HSE run on bixbyite yttrium sesquioxide, N atom occupying an O lattice site paired with a N atom occupying an O lattice site, charge +1, spin 1/2, about C2 symmetry, nucleus: Y with 5 O at 2.23 to 2.30 Å and 1 N at 2.46 Å, 2.46 Å from the atom with the most spin, mean of 4 alike (remark: the isotropic part lacks core polarization) finished: principal ⁸⁹Y hyperfine value (smallest in size) = -20.1 MHz, principal ⁸⁹Y hyperfine value (middle in size) = -20.2 MHz, principal ⁸⁹Y hyperfine value (largest in size) = -27.9 MHz